At the HSE06-D3(BJ)//r2SCAN+rVV10 level, the etch step (*O)2SnF2 + HF(g) + H2O(g) → (*O)SnF3···*OH + H2O(g) (HF adding across the Sn-O back bond, with H2O as the proton's relay; once the site has reacted with 1 HF; Sn in place of the reacting Si atom; the site also has a dative bond to *OH) on α-cristobalite SiO2(101) with 4.9 single silanols per nm² (1.63 nm² cell) (remark: r2SCAN+rVV10 missed its lab check on barriers; a barrierless path may exist; a higher saddle may lie on the way; the saddle covers only a later part of the step) shows a forward barrier from the starting geometry of the path of 0.47 eV, a transition-state energy minus the sum of the isolated reactant energies of -1.12 eV and an overall reaction barrier, taken as the greatest climb from any state to a later one on the energy profile including desorption of 0.88 eV.
At the HSE06 on r2SCAN geometries level, an O atom (bonded to 1 In, 1 Ga and 1 Zn at 1.80 to 2.09 Å) in low-density a-InGaZnO4 (ρ = 5.24 g/cm³) (undefected host, quenched structure no. 5) (remark: such values missed their lab check; a learned potential made the glass) shows an electric quadrupole coupling constant C_Q of the O-17 nucleus of 5.96 MHz.
According to PBEsol ΔSCF on r2SCAN+rVV10 geometries, an F atom (bonded to Si of the surface) of reacted NF3 (split into N (on Si) and 3 × F (on Si)) on Si(100)-(2×1), with one OH and one H on each dimer, and every OH on the same side of the row (coverage 0.85 per nm²) (remark: not checked against measurements; other products may be lower) has a F 1s binding energy shift relative to F bonded to N in gas-phase NF3 of -4.98 eV.